DFT results

According to HSE06, tantalum phosphide (No. 109) (+2% uniaxial strain along [001]) has an energy relative to the unstrained cell of 5.226 meV/atom and a uniaxial stress, positive in tension of 5.348 GPa.